First-principles data

## reaction Ru(EtCp)(dmpd)* + O* → Ru(EtCp)* + CH3C(CH2)CHC(CH3)CH2O* on Ru(0001), dmpd: 2,4-dimethylpentadienyl
rev-vdW-DF2 results
remark: this method missed its lab check; an adsorbed state has a lower form, perhaps behind a barrier; the path may rise further; a lower path, on which other bonds change too, may exist; only an estimate, as no saddle converged
activation barrier from the separately adsorbed reactants: 1.29 eV

## MoBr4_ads + AlH2_ads → AlH2Br_ads + MoBr3_ads over Mo(110)
optB88-vdW//rev-vdW-DF2 results
remark: the same calculation in rev-vdW-DF2 missed its lab check; the barrier may be far too high, as the path may not begin at the reactant's lowest pose; only an estimate, as no saddle converged; a reactant or product has no intact minimum
activation barrier from the separately adsorbed reactants: 0.37 eV